- Ca2OPo (P4/nmm): DFT-r2SCAN (remark: doubtful) harmonic mean of the directional hole effective masses 0.642 m_e
- orthorhombic Al2SSe2 (Imm2, No. 44): DFT-r2SCAN harmonic mean of the directional hole effective masses 1.251 m_e
- triclinic Ga4Pb3CaO10 (P1, No. 1): DFT-r2SCAN harmonic mean of the directional hole effective masses 1.553 m_e, polycrystalline shear modulus in the Voigt-Reuss-Hill approximation 47.41 GPa, Young's modulus E in the Hill approximation 125.0 GPa, highest Γ-point phonon frequency of the simulation cell 783.7 cm^-1, ν_VRH 0.318, polycrystalline longitudinal sound velocity 4.823 km s⁻¹
- hexagonal InFrTe2 (P63/mmc, No. 194): DFT-PBEsol harmonic mean of the directional hole effective masses 0.456 m_e
- orthorhombic MgCu2GeS2Te2 (Fmm2, No. 42): HISS (remark: doubtful) harmonic mean of the directional hole effective masses 0.436 m_e
- tetragonal In2MgGeN4 (I-42m, No. 121): DFT-PBEsol harmonic mean of the directional hole effective masses 0.271 m_e, polycrystalline shear modulus in the Voigt-Reuss-Hill approximation 65.20 GPa, Young's modulus E in the Hill approximation 169.9 GPa, second-order elastic constant C11 203.0 GPa, second-order elastic constant C12 110.2 GPa
- monoclinic NaRbTeBr4Cl2 (C2, No. 5): DFT-PBEsol (remark: doubtful) harmonic mean of the directional hole effective masses 5.976 m_e
- KZrSbO5 (C2/c): DFT-r2SCAN (remark: doubtful) harmonic mean of the directional hole effective masses 0.756 m_e
- monoclinic MoW2S5Te (Cm, No. 8): rVV10 harmonic mean of the directional hole effective masses 0.879 m_e
- cubic RhScLiAs (F-43m, No. 216): DFT-PBEsol harmonic mean of the directional hole effective masses 0.327 m_e, polycrystalline shear modulus in the Voigt-Reuss-Hill approximation 54.31 GPa, Young's modulus E in the Hill approximation 142.4 GPa, second-order elastic constant C11 164.6 GPa, second-order elastic constant C12 106.2 GPa
- rhombohedral Mg2Pb3S5 (R-3m, No. 166): DFT-r2SCAN harmonic mean of the directional hole effective masses 0.287 m_e
- tetragonal NaCl2F (P4/mmm, No. 123): DFT (LDA) harmonic mean of the directional hole effective masses 1.417 m_e